Computed values

| Compound | System | Method | Remark | ⁶⁷Zn quadrupole coupling C_Q (eQV_zz/h) [MHz] |
|---|---|---|---|---|
| amorphous InGaZnO4 | Zn atom (bonded to 4 O; 3.85 Å from the defect) at an O vacancy holding one H (charge -1; as H on metal; the missing O was bonded to 2 In and 2 Zn; nearest metals In at 2.0 Å, Zn at 2.0 Å, In at 2.5 Å, Zn at 2.8 Å and Ga at 3.6 Å) | HSE06 on r2SCAN geometries | such values missed their lab check; a learned potential made the glass; it may ionize in a larger cell; metals trap two of the electrons, and in HSE06 such forms are almost never as stable as charge +1 | 30.3 |